{"formula": "H_i near the a-La2O3/a-HfO2 interface", "case": "d = 6.3 Å from interface 2 into a-La2O3, bonding: 1 O (q = +1), 4 La (q = -1), EF = VBM of a-La2O3, reference: molecular H2", "xc": "HISS", "remark": "one site in one model; the H stays a proton, with its electrons on the stack's own atoms; not checked against measurements", "defect formation energy in charge state 0 [eV]": 0.69}
{"formula": "As-vacancy defect near the interface of pseudomorphically strained In0.5Ga0.5P on GaAs(001)", "case": "7.7 Å into the GaAs from interface 1, at a site bonded to 4 Ga, Fermi level at the VBM of GaAs, against grey As", "xc": "HISS", "remark": "one site in one model; not checked against measurements", "defect formation energy in charge state +3 [eV]": 3.00, "defect formation energy in charge state +2 [eV]": 3.27, "defect formation energy in charge state +1 [eV]": 3.34, "defect formation energy in charge state 0 [eV]": 4.34, "defect formation energy in charge state -1 [eV]": 5.28}
{"formula": "O vacancy near the interface of SiO2 on the polar faces of Al0.25Ga0.75N", "case": "1.8 Å into the amorphous SiO2 from interface 2, the N face, (000-1), of Al0.25Ga0.75N against SiO2, at a site bonded to 1 Ga + 1 Si, Fermi level at the VBM of Al0.25Ga0.75N, against O2 molecules", "xc": "HISS", "remark": "one site in one model; not checked against measurements", "defect formation energy in charge state 0 [eV]": 4.27}
{"formula": "NH2NH adsorbed on Ru(10-15) precovered with 2.2 tmm per nm²", "case": "1.35 nm² cell, tmm: trimethylenemethane", "xc": "rev-vdW-DF2", "remark": "this method missed its lab check on clean surfaces; the layer rearranges into a lower form than its reference; the search may have missed a lower arrangement of the layer", "formation energy referenced to gas-phase NH3 and H2 [eV]": 0.23, "change in adsorbate binding energy from the clean surface (positive = weakened, negative = strengthened) [eV]": 0.29}